First-principles data

| compound | symmetry | method | remark | net magnetic moment μ [μB per atom] |
|---|---|---|---|---|
| cubic Y3NF6 | Fd-3m, No. 227 | DFT (r2SCAN) | - | 0.0 |
| A15 Nb3Sn | Pm-3n | DFT (r2SCAN) | - | 0.1 |
| rhombohedral Ti2MnCo2Ga | R-3m, No. 166 | DFT (r2SCAN) | the magnetic order is undecided | 0.4 |
| monoclinic K5Co2F12 | C2/m, No. 12 | r2SCAN+U | the magnetic order is undecided | 0.1 |
| orthorhombic Li3Mg2Cr3O8 | F222, No. 22 | DFT-PBEsol | - | 0.0 |
| monoclinic Rb2Sc2SnSe5 | P2_1/m, No. 11 | r2SCAN+rVV10 | - | 0.0 |
| orthorhombic MgNiPtO4 | Imma, No. 74 | r2SCAN+U | - | 0.0 |
| tetragonal Eu5Nb4SbO20 | I4_1/a, No. 88 | DFT (r2SCAN) | the magnetic order is undecided | 0.0 |
| rhombohedral CsAu2As | R-3m, No. 166 | DFT (r2SCAN) | - | 0.0 |
| CaIr2P2 | P3121 | DFT (r2SCAN) | - | 0.0 |
| orthorhombic La2Co4Ge3Sb | Amm2, No. 38 | DFT (r2SCAN) | - | 0.4 |
| orthorhombic ZnBe2O3 | Cmcm, No. 63 | r2SCANh | - | 0.0 |
| Ag3F14 | I4/m | DFT-PBE | - | 0.1 |
| rhombohedral Ti2SnB | R-3m, No. 166 | DFT (r2SCAN) | - | 0.0 |
| CoFeS2 | R3m | DFT (r2SCAN) | - | 0.0 |
| Li3Si | R-3m | DFT-PBE | - | 0.0 |
| hexagonal YPtSn | P-62m, No. 189 | DFT-PBE | - | 0.0 |
| tetragonal Cs2Np2O7 | I4/mmm, No. 139 | DFT (r2SCAN) | - | 0.0 |
| RaGa2Cl8 | P422 | optB86b-vdW | - | 0.0 |
| perovskite KUO3 | - | r2SCAN+U | - | 0.0 |
| monoclinic HfTa2O6F2 | Cm, No. 8 | DFT (r2SCAN) | - | 0.0 |
| Ba3Tm2W2O12 | P-4m2 | DFT-PBE | 4f moments left out | 0.0 |
| Ni2Zr3Ta2O13 | Cm | DFT-PBE | - | 0.1 |
| tetragonal YScCuZn | P4/nmm, No. 129 | DFT (r2SCAN) | - | 0.0 |
| monoclinic MnCrO(PO4) | C2/c, No. 15 | r2SCAN+U | - | 0.2 |
| tetragonal K2CuFeF6 | I4/mmm, No. 139 | r2SCAN+U | the magnetic order is undecided | 0.0 |
| orthorhombic LiFeF4 | Cmc2_1, No. 36 | r2SCAN+U | - | 0.0 |
| hexagonal BaCdTl | P6_3/mmc, No. 194 | DFT (r2SCAN) | - | 0.0 |
| cubic aluminum trifluoride | Pm-3m, No. 221 | DFT-PBE | - | 0.0 |
| orthorhombic UTaN3 | Pnma, No. 62 | DFT-PBE | - | 0.0 |
| tetragonal URhPdGaGe | P4/nmm, No. 129 | DFT (r2SCAN) | - | 0.0 |
| orthorhombic LaIrO3 | Pnma, No. 62 | DFT (r2SCAN) | - | 0.0 |